DFT results

We ran HISS on Re_Si in β-silicon nitride (P6₃/m, No. 176) (spin magnetic moments of 0 and 1 μB in charge states -1 and -2, respectively, metastable in charge state -1) (remark: one charge is never the lowest (negative U)) and found that its total mass-weighted distortion ΔQ (-1/-2) is 2.27 amu^½ Å and its maximum atomic displacement between charge states -1 and -2 is 0.15 angstrom. When MoOCl₄* + H* → MoOCl₃* + HCl* on the Mo/N-terminated β-Mo₂N(001) surface is calculated with harmonic transition-state theory on RPBE//rev-vdW-DF2 (remark: probably too high; only an estimate, as no saddle converged), the log10(k_f/s⁻¹) at 200 °C, per site at unit coverages is 1.4, the log10(k_f/s⁻¹) at 300 °C, per site at unit coverages is 3.7, the log10(k_f/s⁻¹) at 400 °C, per site at unit coverages is 5.4 and the log₁₀(k_−1/s⁻¹), reverse step, per site with θ = 1 for each reacting adsorbate, T = 300 °C is 11.8. We ran B2GP-PLYP-D3(BJ)//ωB97X-D3(BJ) on the gas-phase reaction e + TeHCl → TeH + Cl⁺ + 2e (remark: not checked against measurements) and found that its thermochemical threshold at 0 K is 15.29 eV. When an O vacancy (charge +1; the missing O was bonded to 3 In and 1 Zn; nearest metals Zn at 1.9 Å, In at 2.1 Å, In at 2.6 Å, In at 2.6 Å and In at 3.2 Å) in amorphous 2:1:3 indium-gallium-zinc oxide is calculated with HSE06 on r2SCAN geometries (remark: not checked against measurements; a learned potential made the glass; it may ionize in a larger cell; this form is never the stable one in HSE06), the standard deviation of the complete electron paramagnetic resonance line shape from hyperfine coupling to indium, gallium and hydrogen nuclei is 143.6 mT, the rms EPR linewidth ΔB_rms (whole pattern, In, Ga and H hyperfine structure, top-contributing nucleus left out) is 9.4 mT and the participation ratio (PR) of the spin density as a fraction of a roughly 160-atom cell is 0.052. When an isolated neutral H–O atom pair (energies in the center-of-mass system, collision at zero impact parameter, lowest state found) is calculated with scalar-relativistic PBE0 (remark: not checked against measurements), the minimum interatomic separation R_min in a collision at 1 eV is 0.656 angstrom, the minimum interatomic separation R_min in a collision at 3 eV is 0.623 angstrom, the minimum interatomic separation R_min in a collision at 10 eV is 0.546 angstrom, the minimum interatomic separation R_min in a collision at 30 eV is 0.4373 angstrom, the minimum interatomic separation R_min in a collision at 100 eV is 0.2955 angstrom and the minimum interatomic separation R_min in a collision at 300 eV is 0.172 angstrom. We ran transition-state theory on r2SCAN+rVV10 on the reaction SiH2(NEt2)2 → SiH(NEt2)2* + H* (SiH2(NEt2)2 = bis(diethylamino)silane) at a full inhibitor layer of butanethiol (bound by BuSH → C4H9* + S* + ½ H2; 2.7 per nm²), less one molecule per cell, on clean tungsten (110) surface (1.48 nm² surface unit cell, gas-phase pressure of 10 Pa) (remark: not checked against measurements; an unconfirmed saddle; with estimated vibrations) and found that its log10(k_−1/s⁻¹) for the reverse step at 250 °C is 12.8 and its log10 γ (γ = reaction probability per collision) at 250 °C is 0.0. When free-standing 2H-MoS₂ monolayer with an adsorbed B atom is calculated with r2SCAN+rVV10 + SOC (remark: such values missed their lab check), the E(+2/+1) - E_VBM is -0.51 eV, the E_CBM - E(+2/+1) is 2.23 eV and the vacuum-referenced (+2/+1) charge transition level is -6.63 eV. We ran PBEsol ΔSCF on r2SCAN+rVV10 geometries on a surface Zn atom (bonded to 3 O, and to S of the adsorbate; 1.1 Å below the adsorbate-free surface's top heavy atom) beside reacted EtSH (split into C2H5S (on Zn) and H (on O)) on hydroxyl-terminated wurtzite ZnO(0001) with bridging OH at a surface density of 5.6 nm⁻² (adsorbed at a surface density of 0.92 × 10¹⁴ per cm²) (remark: its lab check passed, but had no case like this; the slab has an unscreened polarization field; the slab's own field lowers the top's lines by roughly 0.2 eV against the substrate's; its calibration, in a metal, may not carry over; other products may be lower) and found that its Zn 2p3/2 XPS peak position on a binding-energy scale zeroed at the adsorbate-free surface's vacuum level and calibrated with one measured line is 1024.44 eV. We ran r2SCAN+rVV10//rev-vdW-DF2 on the reaction Ni(Cp)* → Ni* + (Cp)* on Al/Ni-terminated NiAl(110) (remark: this method puts whole depositions too far uphill) and found that its reaction energy with each species adsorbed separately is 1.48 eV. When the reaction Al(OCH3)2* + CH3OH(g) → Al(OCH3)3* + H* (on O) at a top Al atom (originally bonded to 3 O) on α-Al₂O₃ (0001), clean surface (A = 1.37 nm² per surface cell) is calculated with RPBE//r2SCAN+rVV10 (remark: not checked against measurements), the ligand uptake energy (negative = exothermic) is -1.64 eV. We ran r2SCAN on r2SCAN+rVV10 geometries on intact adsorbed CF3COOH on SiO₂(101) (α-cristobalite, single SiOH: 4.9 nm⁻²) (adsorbed at a surface density of 0.61 × 10¹⁴ per cm²) and found that its adsorbate-induced vacuum level shift relative to the adsorbate-free surface is 0.01 eV. When an O atom (neighbours In at 2.05 Å (which has 6 O), In at 2.12 Å (5 O), In at 2.13 Å (6 O)) in amorphous InGaZnO4 (defect-free, quenched sample 6, 1 eV broadening, energy scale calibrated to ZnO's measured peak) is calculated with r2SCAN with a full core hole (remark: not checked against measurements; a learned potential made the glass), the O K-edge absorption cross section at the 1st of 4 peaks is 1.12 Mb, the peak absorption cross section at the oxygen K edge (2nd peak out of 4) is 0.59 Mb, the O K-edge XAS peak height (absolute cross section, 3rd of 4 peaks) is 0.77 Mb and the oxygen K-edge X-ray absorption cross section at peak 4 of 4 is 0.42 Mb. We ran scalar-relativistic MP2 on an isolated pair of neutral K and Sb atoms (lowest electronic state found, head-on collision, by centre-of-mass energy) (remark: not checked against measurements) and found that its minimum interatomic separation R_min in a collision at 1 eV is 2.410 angstrom, its minimum interatomic separation R_min in a collision at 3 eV is 2.156 angstrom, its minimum interatomic separation R_min in a collision at 10 eV is 1.771 angstrom, its minimum interatomic separation R_min in a collision at 30 eV is 1.463 angstrom, its minimum interatomic separation R_min in a collision at 100 eV is 1.140 angstrom and its minimum interatomic separation R_min in a collision at 300 eV is 0.852 angstrom. We ran r2SCAN+rVV10 on an N atom (in C2H6N; bonded to 2 C, and to Ge of the surface) of the adsorbed product of the step Ge-H* + SiMe3(NMe2) → Ge-NMe2* + SiHMe3 on H-covered Ge(100)-p(2×1) with all dimers doubly occupied (one H per dimer Ge) (adsorbed at a surface density of 0.78 × 10¹⁴ per cm²) (remark: the product may have lower forms) and found that its bond length d(N-C) is 1.45 angstrom, its N–Ge(surf) bond length is 1.86 angstrom and its vertical distance above the highest heavy atom of the adsorbate-free surface is 1.8 angstrom. When an O atom (neighbours Ga at 1.88 Å (which has 5 O), Ga at 1.94 Å (5 O), Ga at 2.00 Å (4 O), Ga at 2.22 Å (5 O); 2.22 Å from the defect) at an O vacancy (charge +1; the missing O was bonded to 3 Ga; nearest metals Ga at 1.7 Å, Ga at 1.9 Å, Ga at 2.4 Å, Ga at 3.3 Å and Ga at 3.6 Å) in Ga₂O₃ in the amorphous phase is calculated with r2SCAN meta-GGA (remark: a learned potential made the glass; this form is never the stable one in HSE06), the spin-up minus spin-down s-electron count in the atomic PAW sphere is 0.009 electrons and the on-site p spin magnetisation within the PAW radius is 0.048 electrons. We ran LAK on r2SCAN geometries on an O vacancy (charge +1; the missing O was bonded to 3 In; nearest metals In at 2.1 Å, In at 2.3 Å, In at 2.4 Å, In at 2.8 Å and Ga at 3.7 Å) in amorphous In-Ga oxide (In:Ga = 3:1) (remark: not checked against measurements; a learned potential made the glass; it may ionize in a larger cell; this form is never the stable one in HSE06) and found that its standard deviation of the complete electron paramagnetic resonance line shape from hyperfine coupling to indium, gallium and hydrogen nuclei is 145.3 mT, its rms EPR linewidth ΔB_rms (whole pattern, In, Ga and H hyperfine structure, top-contributing nucleus left out) is 72.1 mT and its participation ratio (PR) of the spin density as a fraction of a roughly 180-atom cell is 0.085. When the gas-phase dissociation TiCl3(NMe2)⁺ → TiCl3 + NMe2⁺ is calculated with ωB97M-V//ωB97X-D3(BJ) (remark: not checked against measurements; a ground state's spin is unsure; the ion is taken intact, though it has a lower isomer), the dissociation energy D_0 is 2.98 eV. When Ca-doped monoclinic ZrO₂ (P21/c) with Ca on 3.12% of cation sites and charge-compensating vacancies on 1.56% of O sites (on a (001) polar-phase template at +3% epitaxial strain, in its own energetically favored orientation, one Zr₃₁CaO₆₃ quasirandom configuration) is calculated with r2SCAN+rVV10 (remark: not checked against measurements), the pseudocubic lattice parameter, shortest axis is 5.124 angstrom, the length of the middle pseudocubic axis is 5.217 angstrom and the long-axis lattice parameter of the pseudocubic cell is 5.431 angstrom. We ran B2GP-PLYP-D3(BJ)//ωB97X-D3(BJ) on the gas-phase ion-pair formation e⁻ + IrH(CO)3 → IrH(CO)2⁻ + CO⁺ + e⁻ (remark: not checked against measurements) and found that its thermochemical threshold at 0 K is 14.30 eV. When the reaction Hf(NMe2)4 → C8H23HfN4* + H* (by C-H scission; Hf(NMe2)4 = tetrakis(dimethylamido)hafnium) at a full inhibitor layer of acetic acid (bound by AcOH → C2H3O2* + ½ H2; 7.6 per nm²), less one molecule per cell, on clean ruthenium (0001) surface (1.57 nm² surface unit cell, gas-phase pressure of 10 Pa) is calculated with transition-state theory on rev-vdW-DF2//r2SCAN+rVV10 (remark: not checked against measurements; a product has no bond to the surface, and might desorb; an unconfirmed saddle; assumes that the H is carried off; with estimated vibrations), the log10(net TOF / s⁻¹) at 150 °C, without competing reactions is -13.2, the log10(net TOF / s⁻¹) at 250 °C, without competing reactions is -12.0 and the log10(net TOF / s⁻¹) at 350 °C, without competing reactions is -11.1. We ran HSE06 on r2SCAN+rVV10 geometries on polar o-HfO₂ with 6.25% of the cations replaced by Ni and 3.12% of the O sites left vacant as compensation (no applied stress, one quasirandom Hf₃₀Ni₂O₆₂ supercell, lowest-energy route found for polarity inversion of 32 f.u., path unconstrained) (remark: not checked against measurements; an electronic state is unsure) and found that its polarization reversal barrier is 34.7 meV per formula unit. We ran PBE0-D3(BJ)/SMD//B3LYP-D4 with 12 explicit outer waters on the reaction of [Ti(OH)₄(H₂O)₂] with C₄H₇NO₄ in water to give [Ti(C₄H₅NO₄)(OH)₂(H₂O)] and 3 H₂O (ligand, in any protonation state: iminodiacetate) (remark: not checked against measurements, and ωB97M-V/SMD's mean absolute error on binding constants is 1.8 log units) and found that its log K at 25 °C is 15.0. We ran RPBE//r2SCAN+rVV10 on a full inhibitor layer of trimethoxy(propyl)silane (bound by Si(nPr)(OMe)3 → SiC5H13O2* + CH3O*) on bare C54 TiSi₂(001) surface (surface cell area 1.57 nm², 1.3 molecules nm⁻²) (remark: r2SCAN+rVV10 missed its lab check on layers' densities and losses; sensitive to the site; the slab has a lower form) and found that its mean ΔE_r per molecule is -0.63 eV and its reaction energy for returning the most weakly bound molecule to the layer is -0.52 eV. We ran transition-state theory on optB88-vdW//r2SCAN+rVV10 on the reaction [C4H9S]* + HfCp(NMe2)3 → NMe2* + [C4H9S]Hf(C5H5)(NMe2)2 (HfCp(NMe2)3 = (cyclopentadienyl)tris(dimethylamido)hafnium) at a full inhibitor layer of butanethiol (bound by BuSH + OH* → C4H9S* + H2O; 3.3 per nm²) on a-HfO₂ with a surface OH coverage of 6.7 per nm² (1.19 nm² surface unit cell, gas-phase pressure of 10 Pa) (remark: not checked against measurements; from a constrained structure, not a true saddle; one patch of a glass that a learned potential made; with estimated vibrations) and found that its log10(net TOF / s⁻¹) at 150 °C, without competing reactions is -8.4, its log10(net TOF / s⁻¹) at 250 °C, without competing reactions is -7.5 and its log10(net TOF / s⁻¹) at 350 °C, without competing reactions is -6.8.